When gaseous LuI (name: lutetium monoiodide) is calculated with B2GP-PLYP-D3(BJ)//ωB97X-D3(BJ) (remark: not checked against measurements; includes a large, rough spin-orbit shift; probably a little low, as the bonds to iodine come out too short), the vertical electron affinity is 0.24 eV.
We ran ωB97M-V//ωB97X-D3(BJ) on gaseous GaBr2I (name: dibromoiodogallium) (remark: not checked against measurements; probably a little low, as the bonds to iodine come out too short) and found that its vertical electron affinity is 0.79 eV and its anion vertical detachment energy is 3.15 eV.